CdCrO4 (011) (space group #63) (ISPIN = 1) was studied in DFT (r2SCAN), where its ionization potential (IP) equals 7.75 eV.
Within r²SCAN+rVV10, the (0001) surface of PbZnO3 (space group R-3) is found to have an ionization potential (IP) of 7.02 eV.
Within DFT (r2SCAN), zinc-blende GaP (110) is found to have an ionization potential (IP) of 5.54 eV. In the lab, it shows an ionisation energy of 5.98 eV (single crystal, (110) face, 1x1 surface).
Within DFT (r2SCAN), the (110) surface of ZnZrN2 (space group Pna21) is found to have an ionization potential (IP) of 4.65 eV.
AlGaSb2 (110) (space group #122) was studied in r²SCAN+rVV10, where its ionization potential (IP) equals 4.90 eV.
Within DFT (r2SCAN), Ag2S4SiZn (010) (space group #7) is found to have an ionization potential (IP) of 6.11 eV.
AlLiSe2 (110) (space group #122) was studied in r²SCAN+rVV10, where its ionization potential (IP) equals 6.36 eV.
Cr8LaO48Te8Y7 (0001) (space group #2) was studied in r²SCAN+U, where its ionization potential (IP) equals 6.25 eV.